{"formula": "interstitial O at the asymmetric 64° grain boundary (8 -9 1 12)/(3 2 -5 -18) in hcp Ru", "case": "site ranked 3 of 159 from the most stable by a learned potential, 0.8 solute atoms per nm²", "xc": "r2SCAN meta-GGA", "shortest O-Ru distance [Å]": 1.96, "Bader charge of the O solute [e]": -0.99, "Voronoi volume of the O solute [Å³]": 12.1}